According to optB86b-vdW, Ba2Sr2HfZr3O12 in P4mm, no. 99 (remark: doubtful: it includes the strain energy of another functional's geometry) has an enthalpy of mixing ΔH_mix from the P4/mmm end members BaSrHf2O6 and BaSrZr2O6 of 0.106 meV/atom.

At the DFT-LDA level, BaSrHfZrO6 in Pmmm, no. 47 (remark: doubtful: the cell and its end members may not have kept one structure) shows an enthalpy of mixing ΔH_mix from the P4/mmm end members BaSrHf2O6 and BaSrZr2O6 of 0.247 meV/atom.